Computed values

Crystal	Space group	Method	ΔE<sub>mix</sub> vs. Cm Ga<sub>6</sub>NP<sub>2</sub>As<sub>3</sub> and Cm Al<sub>6</sub>NP<sub>2</sub>As<sub>3</sub> [meV atom⁻¹]
AlGa5NP2As3	Cm	LDA	-30.58